Simulation summary

triclinic C16H22Br6F2N2Si [P-1] / r2SCAN+rVV10 / V/N: 11.7 A^3/atom